Calculated properties

HSE06 predicts that the N–Sn complex (NSi–SnSi) in Si (lowest-energy configuration for each charge state) has a lowest principal value of the elastic dipole (positive if it expands the crystal) (charge -1, Fermi level at the valence band top) of -14.4 eV, a middle principal value of the elastic dipole (positive if it expands the crystal) (charge -1, Fermi level at the valence band top) of -14.4 eV and a highest principal value of the elastic dipole (positive if it expands the crystal) (charge -1, Fermi level at the valence band top) of 3.9 eV.
DD-r²SCAN predicts that W on In's site next to a vacancy of In in InGaZnO4 (space group P2/m) (with its cations ordered, in its lowest form at each charge) (remark: the supercell may bias an open shell's anisotropy; not checked against measurements) has a lowest principal value of the elastic dipole (positive if it expands the crystal) (charge +1, Fermi level at the valence band top) of -7.0 eV, a middle principal value of the elastic dipole (positive if it expands the crystal) (charge +1, Fermi level at the valence band top) of -3.8 eV and a highest principal value of the elastic dipole (positive if it expands the crystal) (charge +1, Fermi level at the valence band top) of 10.9 eV.
HSEsol gives Na at the Al position (NaAl) in corundum (Al2O3) (lowest-energy configuration for each charge state) (remark: the supercell may bias an open shell's anisotropy; not checked against measurements) a lowest principal value of the elastic dipole (positive if it expands the crystal) (charge -1, Fermi level at the valence band top) of 9.4 eV, a middle principal value of the elastic dipole (positive if it expands the crystal) (charge -1, Fermi level at the valence band top) of 15.5 eV and a highest principal value of the elastic dipole (positive if it expands the crystal) (charge -1, Fermi level at the valence band top) of 20.4 eV.
DD-r²SCAN gives the F–H complex (F_i–H_i) in α-quartz SiO2 (space group P3221, #154) (lowest-energy configuration for each charge state) (remark: the pair may not be bound; not checked against measurements) a lowest principal value of the elastic dipole (positive if it expands the crystal) (charge -2, Fermi level at the valence band top) of 1.1 eV, a middle principal value of the elastic dipole (positive if it expands the crystal) (charge -2, Fermi level at the valence band top) of 3.1 eV and a highest principal value of the elastic dipole (positive if it expands the crystal) (charge -2, Fermi level at the valence band top) of 13.3 eV.
HSE06 predicts that B on Si's site next to P on Si's site in 4H-SiC (space group P63mc) (in its lowest form at each charge) (remark: not checked against measurements) has a lowest principal value of the elastic dipole (positive if it expands the crystal) (charge 0) of -13.7 eV, a middle principal value of the elastic dipole (positive if it expands the crystal) (charge 0) of -13.3 eV and a highest principal value of the elastic dipole (positive if it expands the crystal) (charge 0) of -12.7 eV.
PBEsol gives Cd at the Ti position (CdTi) in C54 TiSi2 (space group Fddd, #70) (remark: not checked against measurements) a lowest principal value of the elastic dipole (positive if it expands the crystal) of 4.2 eV, a middle principal value of the elastic dipole (positive if it expands the crystal) of 7.9 eV and a highest principal value of the elastic dipole (positive if it expands the crystal) of 10.8 eV.
HSEsol gives Cu on Sn's site in rutile SnO2 (space group P42/mnm) (in its lowest form at each charge) (remark: the supercell may bias an open shell's anisotropy; not checked against measurements) a lowest principal value of the elastic dipole (positive if it expands the crystal) (charge -1, Fermi level at the valence band top) of -9.0 eV, a middle principal value of the elastic dipole (positive if it expands the crystal) (charge -1, Fermi level at the valence band top) of -6.3 eV and a highest principal value of the elastic dipole (positive if it expands the crystal) (charge -1, Fermi level at the valence band top) of -5.5 eV.
RPBE gives Ru on Mo's site in α-MoSi2 (space group I4/mmm) (remark: not checked against measurements) a lowest principal value of the elastic dipole (positive if it expands the crystal) of -5.1 eV, a middle principal value of the elastic dipole (positive if it expands the crystal) of -0.8 eV and a highest principal value of the elastic dipole (positive if it expands the crystal) of -0.8 eV.
r2SCAN predicts that Ti at the Hf position (TiHf) in monoclinic HfO2 (space group P21/c, #14) (lowest-energy configuration for each charge state) (remark: not checked against measurements) has a lowest principal value of the elastic dipole (positive if it expands the crystal) (charge 0) of -9.3 eV, a middle principal value of the elastic dipole (positive if it expands the crystal) (charge 0) of -6.2 eV and a highest principal value of the elastic dipole (positive if it expands the crystal) (charge 0) of -4.7 eV.
DD-r²SCAN gives a N self-interstitial (N_i) in cubic BN (space group F-43m, #216) (lowest-energy configuration for each charge state) (remark: not checked against measurements) a lowest principal value of the elastic dipole (positive if it expands the crystal) (charge +1, Fermi level at the valence band top) of 18.7 eV, a middle principal value of the elastic dipole (positive if it expands the crystal) (charge +1, Fermi level at the valence band top) of 18.7 eV and a highest principal value of the elastic dipole (positive if it expands the crystal) (charge +1, Fermi level at the valence band top) of 42.2 eV.
r2SCAN gives the Al–F complex (AlGa–FN) in gallium nitride GaN (lowest-energy configuration for each charge state) (remark: not checked against measurements) a lowest principal value of the elastic dipole (positive if it expands the crystal) (charge 0) of -4.6 eV, a middle principal value of the elastic dipole (positive if it expands the crystal) (charge 0) of 5.4 eV and a highest principal value of the elastic dipole (positive if it expands the crystal) (charge 0) of 13.1 eV.
r2SCAN predicts that Y at the Si position (YSi) in β-Si3N4 (lowest-energy configuration for each charge state) (remark: not checked against measurements) has a lowest principal value of the elastic dipole (positive if it expands the crystal) (charge -1, Fermi level at the valence band top) of 20.3 eV, a middle principal value of the elastic dipole (positive if it expands the crystal) (charge -1, Fermi level at the valence band top) of 30.2 eV and a highest principal value of the elastic dipole (positive if it expands the crystal) (charge -1, Fermi level at the valence band top) of 34.0 eV.